Q: What does HSE give for Cd2Hg2SSeTe2 (Cmm2) (remark: doubtful: it includes the strain energy of another functional's geometry)?
A: The energy of mixing from Cd4SSeTe2 and Hg4SSeTe2 in the P-42m structure is 5.179 meV/atom.